## wurtzite-type CoO(0001) surface with a bridging OH coverage of 5.7 nm⁻² (model of the native oxide of Co), reaction SiMe2(NMe2)2 → SiMe2(NMe2)* + NMe2* (SiMe2(NMe2)2 = bis(dimethylamino)dimethylsilane), 1.40 nm² surface unit cell, gas-phase pressure of 10 Pa
transition-state theory on r2SCAN+rVV10 results
remark: this method missed its lab check on sticking probabilities; includes a rearrangement of the surface; the product can fall back, so it assumes a further step that takes 1 s
log10 of the net turnover frequency in s⁻¹ at 150 °C, neglecting competing reactions: -0.6
log10 of the net turnover frequency in s⁻¹ at 250 °C, neglecting competing reactions: -1.8
log10 of the net turnover frequency in s⁻¹ at 350 °C, neglecting competing reactions: -3.8
log10 of the net turnover frequency in s⁻¹ at 450 °C, neglecting competing reactions: -5.2

## amorphous HfO2 with 6.7 OH/nm², Hf(NO3)4 adsorbed on a full inhibitor layer of (dimethylamino)trimethylsilane (bound by SiMe3(NMe2) + H* → SiC3H9* + C2H7N; 2.5 per nm²), less one molecule per cell,, 1.19 nm² surface unit cell
rev-vdW-DF2//r2SCAN+rVV10 results
remark: not checked against measurements; one patch of a glass that a learned potential made
molecular adsorption energy (negative if bound): -1.65 eV

## bare TiN(100), reaction [C2H3O2]* + Mo(PhEt)2 → [C2H3O2]Mo(PhEt)* + PhEt (Mo(PhEt)2 = bis(ethylbenzene)molybdenum) at a full inhibitor layer of acetic acid (bound by AcOH → C2H3O2* + ½ H2; 5.6 per nm²), 1.78 nm² cell, gas at 10 Pa
transition-state theory on optB88-vdW//r2SCAN+rVV10 results
remark: not checked against measurements; with estimated vibrations
lg(k_des/s⁻¹) for gaseous product desorption, T = 250 °C: 12.3

## amorphous SiO2 with 4.1 OH per nm², reaction [C6H5O]* + Ru(tmm)(CO)3 → [C6H5O]Ru(tmm)(CO)2* + CO (Ru(tmm)(CO)3 = tricarbonyl(trimethylenemethane)ruthenium) at a full inhibitor layer of phenol (bound by phenol + OH* → C6H5O* + H2O; 4.1 per nm²), 1.45 nm² cell
ωB97M-V//r2SCAN+rVV10 results
remark: not checked against measurements; from a constrained structure, not a true saddle; one patch of a glass that a learned potential made; the slab has a lower form
transition-state energy relative to the separated reactants: 3.83 eV
activation energy from the adsorbed state: 4.48 eV

## bare Cu(111), reaction [C5HF6O2]* + HfCl4 → Cl* + [C5HF6O2]HfCl3* at a full inhibitor layer of hexafluoroacetylacetone (enol) (bound by Hhfac → C5HO2F6* + ½ H2; 2.7 per nm²), 1.48 nm² cell, gas at 10 Pa
transition-state theory on optB88-vdW//r2SCAN+rVV10 results
remark: not checked against measurements; a higher saddle may lie on the way; from a constrained structure, not a true saddle; the top may be a constrained point on the way into the layer; with estimated vibrations
log10 of the surface reaction rate constant relative to the adsorbed state, k in s⁻¹, T = 250 °C: 7.1
log10 of the reactive sticking coefficient at 250 °C: -5.5

## clean (0001) surface of ruthenium, reaction NiCp2 → C10H9Ni* + H* (by C-H scission; NiCp2 = bis(cyclopentadienyl)nickel) at a full inhibitor layer of aniline (bound by aniline → C6H6N* + ½ H2; 1.9 per nm²), 1.57 nm² surface unit cell, gas-phase pressure of 10 Pa
transition-state theory on optB88-vdW//r2SCAN+rVV10 results
remark: not checked against measurements; from a constrained structure, not a true saddle; the top may be a constrained point on the way into the layer; with estimated vibrations
activation energy of the reaction from the adsorbed state, from the local Arrhenius slope at 250 °C: 0.08 eV
log10 of the surface reaction rate constant relative to the adsorbed state, k in s⁻¹, T = 250 °C: 9.5
log10 of the backward rate constant (s⁻¹) at 250 °C: 5.3
log10 of the reactive sticking coefficient at 250 °C: -0.1

## bare Pt(111), reaction C2H3O2* → C2H2O + HO* at a full inhibitor layer of acetic acid (bound by AcOH → C2H3O2* + ½ H2; 7.2 per nm²), 1.67 nm² cell
transition-state theory on r2SCAN+rVV10 results
remark: this method missed its lab check on layers' densities and losses; a higher saddle may lie on the way; faster ways of decomposing weren't searched; other bonds change too; the product can fall back, so it assumes a further step that takes 1 s; the products may lie far above their lowest places; the saddle may be that of another motion; with estimated vibrations
log10 of the net turnover frequency in s⁻¹ at 150 °C, neglecting competing reactions: -28.4
log10 of the net turnover frequency in s⁻¹ at 250 °C, neglecting competing reactions: -20.6
log10 of the net turnover frequency in s⁻¹ at 350 °C, neglecting competing reactions: -17.0
log10 of the net turnover frequency in s⁻¹ at 450 °C, neglecting competing reactions: -14.6

## Ge(100)-(2×1), with one H on each dimer atom, reaction Ge-H* + MoO2Cl2 → Ge-MoO2Cl* + HCl, 1.28 nm² cell
r2SCAN+rVV10 results
length of the new Mo-Ge bond in the product: 2.57 Å

## clean (110) surface of tungsten, reaction AlMe3 → C3H8Al* + H* (by C-H scission; AlMe3 = trimethylaluminium) at a full inhibitor layer of butanethiol (bound by BuSH → C4H9S* + ½ H2; 6.1 per nm²), 1.48 nm² surface unit cell
r2SCAN+rVV10 results
remark: the inhibitors move aside, over an unknown barrier
C–H distance of the forming or breaking bond in the activated complex: 1.46 Å
H–W distance of the forming or breaking bond in the activated complex: 1.83 Å
C–W distance of the forming or breaking bond in the activated complex: 2.37 Å

## Si(100)-(2×1) with Cl-Si-Si-Cl surface dimers (one Cl per dimer atom), reaction Cl* + HfCp(NMe2)3 → NMe2* + Hf(C5H5)Cl(NMe2)2 (HfCp(NMe2)3 = (cyclopentadienyl)tris(dimethylamido)hafnium), 1.18 nm² surface unit cell, gas-phase pressure of 10 Pa
transition-state theory on HSE06-D3(BJ)//r2SCAN+rVV10 results
remark: r2SCAN+rVV10 missed its lab check on sticking probabilities; a lower path may exist; an electron probably moves on adsorption
log10 of the net turnover frequency in s⁻¹ at 150 °C, neglecting competing reactions: -13.4
log10 of the net turnover frequency in s⁻¹ at 250 °C, neglecting competing reactions: -11.6
log10 of the net turnover frequency in s⁻¹ at 350 °C, neglecting competing reactions: -10.4
log10 of the net turnover frequency in s⁻¹ at 450 °C, neglecting competing reactions: -9.7

## amorphous MoO3 with 4.1 OH per nm² (a model of molybdenum's native oxide), carrying the product of O-H* + Mo(NtBu)2(NMe2)2 → O-Mo(NtBu)2(NMe2)* + HNMe2, H2 adsorbed, 1.46 nm² cell
r2SCAN+rVV10 results
remark: one patch of a glass that a learned potential made
shortest distance from the molecule's H to the surface's O: 2.58 Å
Bader charge of the adsorbate: 0.00 e

## bare Ru(0001) versus amorphous SiO2 with 4.1 OH per nm², initial uptake of bis(1-dimethylamino-2-propoxo)nickel with no inhibitor, precursor at 10 Pa
transition-state theory on optB88-vdW//r2SCAN+rVV10 (no better than guessing on published processes) results
remark: r2SCAN+rVV10 missed its lab check on sticking probabilities; first steps on ideal surfaces, not a film's selectivity; one patch of a glass that a learned potential made; the slab has a lower form; this approach missed its lab check on selectivity; uptake on Ru(0001) may be too high
log10 of the uptake rate ratio of Ru(0001) to SiO2 at 150 °C: 0.0
log10 of the uptake rate ratio of Ru(0001) to SiO2 at 250 °C: 0.0
log10 of the uptake rate ratio of Ru(0001) to SiO2 at 350 °C: 0.0

## amorphous Al2O3 with 7.2 OH/nm², reaction O-H* + SiMe3(NMe2) → O-SiMe3* + HNMe2 (SiMe3(NMe2) = (dimethylamino)trimethylsilane), 1.11 nm² surface unit cell, gas-phase pressure of 10 Pa
transition-state theory on optB88-vdW//r2SCAN+rVV10 results
remark: r2SCAN+rVV10 missed its lab check on sticking probabilities; one patch of a glass that a learned potential made; the saddle may be that of another motion; the slab has a lower form
log10 of the backward rate constant (s⁻¹) at 250 °C: -3.0

## Mo(110) with a (2×1) array of threefold-coordinated O adatoms at a coverage of 0.5 ML, reaction [C2H6N]* + Ru(EtCp)2 → EtCp* + [C2H6N]Ru(EtCp) (Ru(EtCp)2 = bis(ethylcyclopentadienyl)ruthenium) at a full inhibitor layer of (dimethylamino)trimethylsilane (bound by SiMe3(NMe2) → SiC3H9* + C2H6N*; 1.1 per nm²), 1.82 nm² surface unit cell
optB88-vdW//r2SCAN+rVV10 results
remark: not checked against measurements; a structure isn't fully relaxed
reaction energy from the separated reactants to the separated products: 2.93 eV